{"formula": "GaFe4Ti5", "sg": "P4/mmm", "xc": "r2SCAN meta-GGA", "shortest Ti–Fe distance [Å]": 2.54, "shortest Ti–Ga distance [Å]": 2.72}